mBEEF gives ZnTa2N4 in Fd-3m a conduction-band effective mass of 0.21 mₑ.

r²SCAN predicts that In2AlAs2Sb in Cm has a conduction-band effective mass of 0.05 mₑ.

HISS predicts that Cs2SnHgBr6 in R-3 (remark: doubtful) has a conduction-band effective mass of 0.21 mₑ.

r2SCAN+D3(BJ) predicts that a sheet of Hf2Ti2SnS10 in C2/m (1 layer) has a conduction-band effective mass of 0.54 mₑ.